Calculated properties

Formula, Space group, Method, Result
Sr5Ge2Sb, "I4/mcm, tetragonal", r2SCAN, avg. Bader vol. (Sr) 23.3 Å^3; avg. Bader vol. (Ge) 42.5 Å^3; avg. Bader vol. (Sb) 60.2 Å^3
Mn5ON4, Immm, r2SCAN, avg. Bader vol. (Mn) 8.1 Å^3; avg. Bader vol. (O) 10.8 Å^3; avg. Bader vol. (N) 10.9 Å^3
C4H9CaCl2N3O11, "P-1, triclinic", r2SCAN+rVV10, avg. Bader vol. (Ca) 11.8 Å^3; avg. Bader vol. (C) 8.0 Å^3; avg. Bader vol. (O) 16.1 Å^3; avg. Bader vol. (N) 15.3 Å^3; avg. Bader vol. (H) 3.0 Å^3; avg. Bader vol. (Cl) 5.4 Å^3
Cu-Zn compound Cu13Zn3, "P-6m2, hexagonal", r2SCAN, avg. Bader vol. (Cu) 11.8 Å^3; avg. Bader vol. (Zn) 11.6 Å^3
niobium iridium selenide NbIrSe4, "Cm, monoclinic", r2SCAN+rVV10, avg. Bader vol. (Ir) 16.7 Å^3; avg. Bader vol. (Nb) 12.7 Å^3; avg. Bader vol. (Se) 25.5 Å^3
rubidium calcium indium fluoride RbCaInF6, "Imma, orthorhombic", r2SCAN, avg. Bader vol. (Rb) 31.8 Å^3; avg. Bader vol. (Ca) 11.6 Å^3; avg. Bader vol. (In) 11.1 Å^3; avg. Bader vol. (F) 18.1 Å^3
ErNi2P2, I4/mmm, r2SCAN, avg. Bader vol. (Er) 14.1 Å^3; avg. Bader vol. (Ni) 11.3 Å^3; avg. Bader vol. (P) 15.8 Å^3
Ag5Se2F2, "C2/m, monoclinic", r2SCAN, avg. Bader vol. (Ag) 20.5 Å^3; avg. Bader vol. (Se) 26.1 Å^3; avg. Bader vol. (F) 14.1 Å^3
Ag2CuRhF6, P21/c, r2SCAN, avg. Bader vol. (Ag) 18.1 Å^3; avg. Bader vol. (Cu) 9.9 Å^3; avg. Bader vol. (Rh) 12.2 Å^3; avg. Bader vol. (F) 11.7 Å^3
scandium magnesium copper germanide Sc3Mg3CuGe2, "P-62m, hexagonal", r2SCAN, avg. Bader vol. (Sc) 13.0 Å^3; avg. Bader vol. (Mg) 6.7 Å^3; avg. Bader vol. (Cu) 40.0 Å^3; avg. Bader vol. (Ge) 35.7 Å^3
rock-salt thallous bromide, "Fm-3m, cubic", r2SCAN+rVV10, avg. Bader vol. (Tl) 32.9 Å^3; avg. Bader vol. (Br) 39.0 Å^3
lithium chromium nitride Li7CrN4, "P4_2/nmc, tetragonal", r2SCAN, avg. Bader vol. (Li) 3.0 Å^3; avg. Bader vol. (Cr) 8.3 Å^3; avg. Bader vol. (N) 19.5 Å^3